First-principles data

(0001) face of alpha-quartz SiO2 bearing 9.7 geminal silanols per square nanometer, etch step (*O)2Si(OH)2 + HCOOH(g) → (*O)Si(OCHO)(OH)2 + *OH (HCOOH breaking the Si-O back bond), 1.44 nm² cell by r2SCAN+rVV10 → Si-O distance at the transition state (a bond that the reaction forms) 1.74 Å, O-H distance at the transition state (a bond that the reaction forms) 0.99 Å, scissile O–H bond length in the transition structure 1.66 angstrom, scissile Si–O bond length in the transition structure 2.30 angstrom
Si(111):H with one H per top Si, etch step (*Si)3SiH + H2O(g) + H2O(g) → (*Si)2SiH(OH) + *SiH + H2O(g) (H2O breaking the Si-Si back bond, with a second H2O as the proton's relay), 1.15 nm² cell by r2SCAN+rVV10 → r(Si-O) at the TS, bond formed 1.76 angstrom, r(O-H) at the TS, bond formed 1.02 angstrom, r(Si-H) at the TS, bond formed 1.86 angstrom, O-H interatomic distance at the saddle point, shorter of two bonds the reaction breaks 1.26 angstrom, O-H distance at the transition state, a bond that the reaction breaks, longer of two 1.50 angstrom, Si-Si interatomic distance at the saddle point, a bond the reaction breaks 2.91 angstrom
β-Si3N4(0001) with 6.0 NH2 and 6.0 NH per nm², etch step (*N)2(*NH)SiF + MeOH(g) → (*N)2SiF(OCH3)···*NH2 (MeOH adding across the Si-N back bond (to *NH)), 1.50 nm² cell by r2SCAN+rVV10 → r(Si-O) at the TS, bond formed 2.14 angstrom, r(N-H) at the TS, bond formed 1.24 angstrom, r(O-H) at the TS, bond broken 1.23 angstrom, minimum possible magnitude of the TS imaginary frequency 1074 cm-1
amorphous HfO2 with 6.7 OH per nm², reaction C3H9Si* + H2O → C3H10OSi + H* at a full inhibitor layer of chlorotrimethylsilane (bound by SiMe3Cl + H* → SiC3H9* + HCl; 2.5 per nm²), 1.19 nm² cell by r2SCAN+rVV10 (remark: one patch of a glass that a learned potential made) → dTS(Si–O) of the bond formed in the reaction 2.01 angstrom, dTS(H–O) of the bond formed in the reaction 1.01 angstrom, dTS(O–H) of the bond cleaved in the reaction 1.55 angstrom, dTS(Si–O) of the bond cleaved in the reaction 1.82 angstrom, lower bound on ν_imag of the transition state 179 cm-1
Si0.5Ge0.5(100)-(2×1), with one H on each dimer atom, etch step (*GeH)(*Si)2SiH + H2O(g) → (*GeH)(*Si)SiH(OH) + *SiH (H2O breaking the Si-Si back bond), at the Si that starts bonded to H at 1.49, Si at 2.35, Si at 2.36 and Ge at 2.46 Å, whose 2.36 Å bond breaks, 1.22 nm² cell by r2SCAN+rVV10 (remark: one random arrangement of the alloy) → Si-O distance at the transition state (a bond that the reaction forms) 1.84 Å, Si-H distance at the transition state (a bond that the reaction forms) 2.01 Å, scissile O–H bond length in the transition structure 1.08 angstrom, scissile Si–Si bond length in the transition-state geometry 3.07 angstrom, lower bound on the magnitude of the TS imaginary frequency 293 cm-1
NH2/OH/NH-terminated amorphous Si2N2O (1.7, 3.4 and 3.4 groups/nm², respectively), reaction O-H* + SiCl4 → O-SiCl3* + HCl, 1.18 nm² cell by r2SCAN+rVV10 (remark: one patch of a glass that a learned potential made; the slab has a lower form) → dTS(Si–O) of the bond formed in the reaction 1.74 angstrom, dTS(O–H) of the bond cleaved in the reaction 1.01 angstrom, dTS(Si–Cl) of the bond cleaved in the reaction 2.57 angstrom, lower bound on ν_imag of the transition state 122 cm-1, ZPE contribution to the energy of the transition state measured from the separated reactants -0.01 eV
amorphous TiO2 with 4.1 OH per nm², reaction SiMe3(NMe2) → SiMe3* + NMe2* (SiMe3(NMe2) = (dimethylamino)trimethylsilane), 1.46 nm² cell by r2SCAN+rVV10 (remark: one patch of a glass that a learned potential made) → dTS(Si–O) of the bond formed in the reaction 1.89 angstrom, dTS(N–Ti) of the bond formed in the reaction 2.14 angstrom, dTS(Si–N) of the bond cleaved in the reaction 2.06 angstrom, lower bound on ν_imag of the transition state 54 cm-1
bare C54-TiSi2(001), reaction Si(nPr)(OMe)3 → Si(nPr)(OMe)2* + OMe* (Si(nPr)(OMe)3 = trimethoxy(propyl)silane), 1.57 nm² cell by r2SCAN+rVV10 (remark: the slab has a lower form) → dTS(Si–O) of the bond cleaved in the reaction 2.19 angstrom, lower bound on ν_imag of the transition state 94 cm-1, ZPE contribution to the energy of the transition state measured from the separated reactants 0.00 eV
m-ZrO2(-111) hydroxylated with 4.5 bridging OH nm⁻², reaction C3H9Si* + H2O → C3H10OSi + H* at a full inhibitor layer of (dimethylamino)trimethylsilane (bound by SiMe3(NMe2) + H* → SiC3H9* + C2H7N; 3.0 per nm²), 1.33 nm² cell by r2SCAN+rVV10 → dTS(Si–O) of the bond formed in the reaction 2.23 angstrom, dTS(H–O) of the bond formed in the reaction 0.98 angstrom, dTS(O–H) of the bond cleaved in the reaction 2.25 angstrom, dTS(Si–O) of the bond cleaved in the reaction 1.80 angstrom, lower bound on ν_imag of the transition state 180 cm-1
amorphous Ta2O5 with 4.7×10¹⁴ OH/cm², reaction SiMe2(NMe2)2 → SiMe2(NMe2)* + NMe2* (SiMe2(NMe2)2 = bis(dimethylamino)dimethylsilane), 1.27 nm² cell by r2SCAN+rVV10 (remark: one patch of a glass that a learned potential made; the slab has a lower form) → dTS(Si–O) of the bond formed in the reaction 1.94 angstrom, dTS(N–Ta) of the bond formed in the reaction 2.22 angstrom, dTS(Si–N) of the bond cleaved in the reaction 2.05 angstrom, lower bound on ν_imag of the transition state 54 cm-1
amorphous Al2O3 with 7.2×10¹⁴ OH/cm², reaction Si(nPr)Cl3 → Si(nPr)Cl2* + Cl* (Si(nPr)Cl3 = trichloro(propyl)silane), 1.11 nm² cell by r2SCAN+rVV10 (remark: one patch of a glass that a learned potential made; the slab has a lower form) → dTS(Si–O) of the bond formed in the reaction 1.99 angstrom, dTS(Cl–Al) of the bond formed in the reaction 3.00 angstrom, dTS(Si–Cl) of the bond cleaved in the reaction 2.14 angstrom, lower bound on ν_imag of the transition state 25 cm-1